Computed values

PtSi [Pnma], off-center H on Pt's site | LAK + defect scattering theory (remark: not checked against measurements; the crystal distorts easily, so it may depend on the cell; may depend on the cell's size) | residual resistivity in the dilute limit (averaged over directions): 38.6 μΩ cm per at.%
4H-CSi, B_C, C_k site, net magnetic moment 2 μB when the charge is +1 and 1 μB when it is 0 | HSE06 | transition level above valence band (+1/0): 0.10 eV | transition level below conduction band (+1/0): 3.04 eV
loss of one Cl atom from adsorbed SiBrCl3 to the surface, forming SiBrCl2* and Cl*, on Si-terminated NbSi2(10-12) | harmonic transition-state theory on optB88-vdW//rev-vdW-DF2 (remark: the same calculation in rev-vdW-DF2 missed its lab check on barriers) | log10 of the forward rate constant in s⁻¹ (200 °C): 7.6 | log10 of the forward rate constant in s⁻¹ (300 °C): 8.4 | log10 of the forward rate constant in s⁻¹ (400 °C): 9.0 | log10 of the backward rate constant in s⁻¹ (300 °C, per site at unit coverages): -2.0 | log10 of the reaction probability per collision from the gas (300 °C): -3.7
surface-fluorinated rutile-type SnO2(110) with an areal F density of 9.3 nm⁻², ligand transfer F* + AlCl(CH3)2 → CH3* + AlFCl(CH3), which hands CH3 to a top Sn atom (originally bonded to 5 O and 1 F), 1.29 nm² slab cell | rev-vdW-DF2//r²SCAN+rVV10 (remark: r2SCAN+rVV10 missed its lab check on barriers; a barrierless path may exist; a higher saddle may lie on the way; a lower path may exist; its electronic state is in doubt; much of the barrier may be the way back from a partly reacted state; other bonds change too; sensitive to the slab's thickness; the path was followed in a higher electronic state) | activation barrier (from the start of the path): 2.08 eV
one N atom replacing one O atom in amorphous In-Ga oxide (In:Ga atomic ratio 2:1), O site originally coordinated by Ga (1.81 Å) and two In (2.14 and 2.28 Å) | HSE06 (remark: a learned potential made the glass; not checked against measurements, and a related check on crystals missed; one site in one model) | transition level above valence band (+1/-1): 1.99 eV
the aqueous cleavage of the Si-O bond of SiF2-O in the ring SiF2O(SiH2O)2 (a cluster model of strained SiO2) by F⁻, 3 further explicit waters, etchant at 1 mol/L, associative path | PBE0-D3(BJ)/SMD//B3LYP-D4 (remark: this method missed its lab check; in ωB97M-V/SMD it lies below a neighboring minimum, so is no barrier from that side) | Gibbs energy of the first transition state relative to the separated reactants (Si-F forms, 25 °C): 19.1 kJ/mol
AlMe2Cl adsorbed on hydroxylated monoclinic ZrO2(-111), with 2.3 terminal OH, 2.3 bridging OH and 2.3 H2O per nm², not dissociated, surface concentration 0.75E14 cm-2 | HSE06-D3//r²SCAN+rVV10 (remark: not checked against measurements; counts from the monomer, though the vapour can be largely dimers; a bond of the surface opens) | adsorption energy (negative if bound): -2.36 eV
amorphous In-Ga-Zn-O (In:Ga:Zn = 4:1:1), O atom (bonded to 4 In; 2.94 Å from the defect) at an O vacancy holding two H (charge +2; as one H on metal and a hydroxyl; the missing O was bonded to 3 In and 1 Zn; nearest metals Zn at 1.9 Å, In at 2.1 Å, In at 2.2 Å, In at 2.4 Å and In at 3.6 Å) | HSE06 on r²SCAN geometries (remark: such values missed their lab check; a learned potential made the glass) | quadrupole coupling C_Q of ¹⁷O: 1.92 MHz
MoO2(C2H4)Cl* → MoO2Cl* + C2H4* on Mo(110) | rev-vdW-DF2 | Mo-C distance in the transition state (breaking bond): 2.61 Å | magnitude of the transition state's imaginary frequency (rigid slab): 82 cm-1 | net Bader charge on the adsorbate in the transition state: -2.15 e | zero-point correction to the forward barrier: -0.01 eV
the gas-phase dissociative electron attachment e⁻ + Ta(NtBu)F3 → TaF3⁻ + NtBu | ωB97M-V//ωB97X-D3(BJ) (remark: not checked against measurements) | thermochemical threshold energy at 0 K: 5.02 eV
layer of F adatoms on the Si-terminated (10-11) surface of hexagonal MoSi2, slab cell with a surface area of 1.07 nm² | rev-vdW-DF2 (remark: not checked against measurements; the surface itself rearranges) | mean formation energy per adsorbate (3.7 per nm², against F2(g)): -3.94 eV | mean formation energy per adsorbate (7.5 per nm², against F2(g)): -3.97 eV | mean formation energy per adsorbate (11.2 per nm², against F2(g)): -3.97 eV
amorphous InGaZnO4 (a-InGaZnO4), O atom (bonded to 1 In, 2 Ga and 1 Zn; to 2 Ga and 1 Zn without the defect; 3.39 Å from the defect) at interstitial H (charge +1; as a hydroxyl; nearest metals Ga at 2.3 Å, Ga at 2.4 Å, Zn at 2.6 Å, Zn at 2.6 Å and Ga at 2.9 Å) | HSE06 on r²SCAN geometries (remark: such values missed their lab check; a learned potential made the glass) | quadrupole coupling C_Q of ¹⁷O: 2.99 MHz
TiN(100) (bare) versus OH-terminated a-SiO2 at 4.1 per nm², initial uptake of tricarbonyl(1,3-cyclohexadiene)ruthenium after the inhibitor butanethiol (100 Pa; a layer with a one-molecule gap in each cell wherever it stays), precursor gas at 10 Pa | transition-state theory on rev-vdW-DF2//r²SCAN+rVV10 (no better than guessing on published processes) (remark: this method missed its lab check on sticking probabilities; first steps on ideal surfaces, not a film's selectivity; one patch of a glass that a learned potential made; the limits are for a further step that takes 1 s or no time; the slab has a lower form; this approach missed its lab check on selectivity; uptake on SiO2 may be too low; uptake on TiN(100) is rough) | lower limit of log10 of the uptake rate on TiN(100) over that on SiO2 (150 °C): -29.3 | lower limit of log10 of the uptake rate on TiN(100) over that on SiO2 (250 °C): -23.9 | lower limit of log10 of the uptake rate on TiN(100) over that on SiO2 (350 °C): -20.2 | upper limit of log10 of the uptake rate on TiN(100) over that on SiO2 (150 °C): -19.9 | upper limit of log10 of the uptake rate on TiN(100) over that on SiO2 (250 °C): -14.5 | upper limit of log10 of the uptake rate on TiN(100) over that on SiO2 (350 °C): -12.6
amorphous SiO2 with 4.1 OH per 100 Å² of surface, reaction [C5H13O2Si]* + Ru(dmbd)(CO)3 → [C5H13O2Si]Ru(dmbd)(CO)2* + CO (Ru(dmbd)(CO)3 = tricarbonyl(2,3-dimethylbutadiene)ruthenium) at a full inhibitor layer of trimethoxy(propyl)silane (bound by Si(nPr)(OMe)3 + H* → SiC5H13O2* + CH4O; 2.8 per nm²), less one molecule per cell,, in-plane cell area 1.45 nm² | rev-vdW-DF2//r²SCAN+rVV10 (remark: not checked against measurements; one patch of a glass that a learned potential made; the slab has a lower form) | reaction energy (from the separated reactants to the adsorbed products): 1.07 eV | reaction energy (from the separated reactants to the separated products): 1.20 eV
perovskite SrTiO3 with 3 Sr replaced by Ba in a supercell of 4 formula units, lowest arrangement found, (001) film at 0% biaxial strain, space group Pm | PBEsol (remark: not checked against measurements; for one orientation of the dopants) | strain energy relative to the stress-free cell: 0.1 meV per formula unit | mean in-plane stress (positive if tensile): -0.1 GPa
a bilayer of GaSe-type Ga2SSe (Se-Ga-Ga-S from the bottom) on H-MoTe2 sliding from AbA BaaB to AbA CbbC stacking, sites lettered from the bottom, anions in capitals, strained to a common lattice | r²SCAN+rVV10 (remark: not checked against measurements) | interlayer binding energy (in AbA BaaB stacking): 18.15 meV/Å² | sliding barrier (out of AbA BaaB stacking): 21.76 meV per unit cell | sliding barrier per area (out of AbA BaaB stacking): 1.939 meV/Å² | sliding barrier (out of AbA CbbC stacking): 6.17 meV per unit cell
β-N4Si3, Ta_i, charge 0, spin 1/2, about S6 symmetry, nucleus: Si with 4 N at 1.74 to 1.76 Å, 2.76 Å from the atom with the most spin, mean of 6 alike | r²SCAN on HSE06 geometries (remark: the isotropic part lacks core polarization) | isotropic ²⁹Si hyperfine coupling a: 3.25 MHz | axial ²⁹Si hyperfine coupling b (A∥ = a + 2b): 0.49 MHz
gaseous Y(dmp)3, dmp: 3-dimethylaminopropyl | PBE0-D3(BJ) | dipole moment: 2.80 D | HOMO energy: -4.77 eV | calculated HOMO-LUMO gap: 4.44 eV | zero-point energy: 1310.0 kJ/mol | standard entropy at 298 K: 690 J/(mol K) | harmonic wavenumber of the strongest infrared band: 2979 cm-1
pristine p(2×2)-reconstructed Ge(100) with buckled dimers, Cl atom (bonded to Mo) of intact adsorbed MoO2Cl2, surface coverage 0.78 nm⁻² | r²SCAN+rVV10 | bond length Cl-Mo: 2.29 Å | height above the adsorbate-free surface's top heavy atom: 3.7 Å
H at an interstitial site in amorphous In-Ga-Zn oxide (In:Ga:Zn = 1:3:6 at. ratio), structure 2, 154 atoms per cell | DD-PBE0 (remark: a learned potential made the glass; not checked against measurements) | transition level below conduction band (+1/-1, between each charge's most stable site, counting only the hydride at -1): -0.18 eV | transition level below conduction band (+1/-1, between each charge's most stable site): 0.04 eV
La2Pd2Pb [P4/mbm], r2SCAN structure | r²SCAN with spin–orbit coupling | product ρλ of resistivity and mean free path (constant mean free path, along a): 24.0 ×10⁻¹⁶ Ω m² | product ρλ of resistivity and mean free path (constant mean free path, along c): 17.8 ×10⁻¹⁶ Ω m² | product ρλ of resistivity and mean free path (constant mean free path, from the conductivity's mean over directions): 21.5 ×10⁻¹⁶ Ω m²
F-doped silicon oxide (SiOF) with 7 at.% F (amorphous Si36F8O68 model), one Kr atom, site of lowest insertion energy in one supercell, nearest atom of the unperturbed glass 2.99 Å from its center, tightest contact Kr–F 3.12 Å | rev-vdW-DF2 on r²SCAN+rVV10 geometries (remark: not checked against measurements; the glass is a bond-switching model) | solution energy (from the free gas, negative if bound): -0.24 eV
the Σ3 (110) twist grain boundary in rock-salt MgO | PBEsol (remark: not checked against measurements; the cut leaves faces that lie above the crystal's plain ones) | work of separation: 2.49 J/m²
Pca2₁ HfO2:N (3.12% anion-site substitution, 1.56% of O sites vacant for charge compensation), Hf32O61N2 supercell, +2% biaxial strain in the (001) film plane, monodomain, long axis in direction 1 and fluorite-referenced polarization in direction 3 | LDA (remark: not checked against measurements) | elastic constant C44: 87 GPa | elastic constant C55: 84 GPa | elastic constant C66: 115 GPa